Simulation summary

GGA-PBEsol run on Al7N2P2As3 (space group Cm, monoclinic), keeping the Ga7N2P2As3 lattice (remark: doubtful) finished: CBM effective mass = 0.31 m_0
MACE-MPA-0 (machine-learned potential) run on ScAl2B6 (space group P6/mmm, hexagonal) finished: VRH shear modulus G = 111.8 GPa, E_VRH = 284.4 GPa, stiffness matrix element C11 = 435.1 GPa, stiffness matrix element C12 = 136.4 GPa, stiffness matrix element C13 = 96.69 GPa, stiffness matrix element C33 = 358.1 GPa
r²SCAN run on LaScOSe2 (space group P4/nmm, tetragonal) finished: enthalpy of formation = -2.7 eV atom⁻¹
r²SCAN+SOC run on Au2CuIn (space group I-4m2, tetragonal) finished: average DOS within approximately ±0.2 eV of the Fermi level = 0.286 states/eV per atom, mean Fermi velocity ⟨v_F⟩ = 10.53 10⁵ m/s
HSE run on K2ZrTiO6 (space group Cm, monoclinic), ε_[100] = -0.8%, uniaxial finished: first-shell O bond distance (max.) = 2.112 Å, avg. transverse strain ε_T = 0.225 %
optB86b-vdW run on Nb3C (space group Cmcm, orthorhombic) (remark: doubtful: it includes the strain energy of another functional's geometry) finished: enthalpy of formation = -0.2 eV atom⁻¹
MACE-MPA-0 (machine-learned potential) run on MnFeZn4 (space group Immm) (remark: without LO-TO splitting) finished: highest-frequency Γ mode without LO–TO splitting = 225 1/cm
HSE06+D3 run on SnH3Br (space group Cmc21, orthorhombic) finished: crystallographic density D_x = 3.253 g/cc, avg. NN distance r_NN = 1.875 Å, unit-cell parameter a = 7.915 Å, lattice constant b = 5.938 Å, length of lattice vector c = 8.759 Å, average Sn-site bond length (3 nearest neighbors) = 1.690 Å
r²SCAN run on ZrNiSn half-Heusler finished: K_0 = 132 GPa
rVV10 run on Mg3MnN2O (space group P4/mmm, tetragonal) finished: V/N = 11 Å³ per atom
r²SCAN run on TiFePt2 (space group I4/mmm) finished: stiffness matrix element C12 = 191.6 GPa, stiffness matrix element C13 = 157.3 GPa, stiffness matrix element C33 = 350.4 GPa, stiffness matrix element C44 = 126.0 GPa, largest on-site spin moment = 3.048 Bohr magnetons, Voigt-Reuss-Hill Poisson ratio ν_VRH = 0.288
r²SCAN run on Sc6Ru4CuAu (space group I4/mmm), +4.5% shear strain between [100] and [001] finished: avg. NN distance r_NN = 2.704 Å, shortest Cu–X distance (X in the first shell) = 2.828 Å, first-shell Cu bond distance (max.) = 3.253 Å
HSE run on Ni2Cu2In5Bi (space group P3m1, trigonal), keeping the Ni2Ag2In5Bi lattice finished: average DOS within approximately ±0.2 eV of the Fermi level = 0.378 states/eV per atom
PBEsol+D3(BJ)-ATM run on YbB12 (space group Fm-3m, cubic) finished: lowest optical phonon frequency at Γ (imaginary shown as negative) = 55.59 1/cm
r²SCAN+rVV10 run on Sn2SSe (space group Pmn21, orthorhombic) finished: crystallographic density D_x = 5.577 g/cc, avg. NN distance r_NN = 2.690 Å, unit-cell parameter a = 4.040 Å, lattice constant b = 11.35 Å, length of lattice vector c = 4.525 Å, average Sn-site bond length (3 nearest neighbors) = 2.706 Å
r²SCAN run on InGa4P2As3 (space group Imm2), -4.5% biaxial strain in the (001) plane (remark: doubtful) finished: CBM effective mass = 0.18 m_0
rev-vdW-DF2 run on SbTeSe4 (space group C2/m, monoclinic), ordered C2/m structure finished: average DOS within approximately ±0.4 eV of the Fermi level = 0.385 states/eV per atom, configurational energy (C2/c ordering taken as zero) = 0.435 meV per atom
r²SCAN run on Ga5Al2Sb7 (space group I-4m2), -2.4% uniaxial strain along [001] finished: CBM effective mass = 0.06 m_0
LDA run on Hf2NbS5Te (space group Cm) finished: average DOS within approximately ±0.2 eV of the Fermi level = 0.405 states/eV per atom
GGA-PBEsol run on Ti2Au3 (space group Cmcm, orthorhombic) finished: enthalpy of formation = -0.5 eV atom⁻¹
PET-OMAD-S (machine-learned potential) run on Nb3Ru2Mo2 (space group R-3m, rhombohedral) finished: enthalpy of formation = 0.0 eV atom⁻¹
LDA run on Ca8Pd (space group Fm-3m) finished: VRH shear modulus G = 11.60 GPa, E_VRH = 30.30 GPa, stiffness matrix element C11 = 36.07 GPa, stiffness matrix element C12 = 21.02 GPa, stiffness matrix element C44 = 15.50 GPa
GGA-PBEsol run on Y5O7 (space group C2/m), +1.5% uniaxial strain along [010] finished: average DOS within approximately ±0.4 eV of the Fermi level = 0.141 states/eV per atom, strain-induced change in total energy = 2.273 meV per atom, stress along the uniaxial loading direction (positive for tension) = 3.657 GPa
GGA-PBEsol run on Ru5NiSi6 (space group C2/m, monoclinic), ε_[010] = -1%, uniaxial finished: average DOS within approximately ±0.4 eV of the Fermi level = 0.434 states/eV per atom, strain-induced change in total energy = 0.882 meV per atom, stress along the uniaxial loading direction (positive for tension) = -2.123 GPa